Simulation summary

* K4HBr3 (Pm-3m, No. 221): r2SCAN+rVV10 mass density 2.47 g/cm³, E_compound − E_competing phases 42 meV per atom, atomisation energy per atom 2.83 eV/atom
* ThBeSi (P63/mmc): DFT-PBEsol electron-phonon resistivity at 300 K 10.8 uOhm cm
* TmHg6Tl (P-6m2): DFT (r2SCAN) volume 24.6 Å3/atom
* 2H-MoSe2 (P6_3/mmc, No. 194): r2SCAN+rVV10 mass density 6.81 g/cm³, E_compound − E_competing phases -241 meV per atom, atomisation energy per atom 4.56 eV/atom [experiment: density 6.9 g/cm³, cohesive energy 4.55 eV per atom (heats of formation)]
* Ca2ReH6 (Fm-3m): DFT (r2SCAN) formation energy -0.47 eV/atom
* BeGe2F6 (C2): r2SCAN, of the electrons alone optical anisotropy Δn 0.074, index of refraction 1.593
* Li7Sc7Al6 (P4/mmm): DFT-PBEsol volume 19.3 Å3/atom
* Ti3CdN2 (P6_3/mmc, No. 194): DFT (r2SCAN) magnetic moment 0.00 μB/atom
* Li2KP (Pmmn, No. 59): DFT (r2SCAN) lowest direct bandgap of the r²SCAN bands used as model input 1.45 eV
* PbLi3I5 (Cm, No. 8): r2SCAN+rVV10 formation energy -1.12 eV/atom
* NbLiCl6 (R-3, No. 148): the Bethe-Salpeter equation (on r2SCAN's bands) lowest singlet exciton binding energy from the Bethe–Salpeter equation 1.436 eV, E(first bright exciton) − E(S1) 439 meV, first bright exciton's total oscillator strength 0.29 per nm³, oscillator strength of the first bright exciton along its strongest polarization direction 0.9 per nm³, ΔEST 268.3 meV
* PaBiBa2O6 (R-3, No. 148): DFT (r2SCAN) (remark: or more) effective mass of electrons 50.00 m0
* K2PdPt (P-4m2): optB86b-vdW formation energy 0.12 eV/atom
* NbO2F (Cc, No. 9): r2SCAN+rVV10 formation energy -3.09 eV/atom
* BiCsSb (C2/m, No. 12): r2SCAN+rVV10 theoretical smallest direct band-gap energy Eg,dir 0.33 eV
* BiBrF2 (P2_1/m, No. 11): hybrid DFT (HSE06) theoretical energy gap 3.17 eV